Simulation summary

crystal	case	theory	remark	solute segregation energy from its most stable site in bulk Ru to the most favourable segregation site (negative for exothermic segregation) [eV]
Zn at the (101̄2)[12̄10] symmetric tilt grain boundary in hcp Ru	1.46 solute atoms per nm²	PBEsol	the same calculation in r2SCAN missed its lab check	-0.59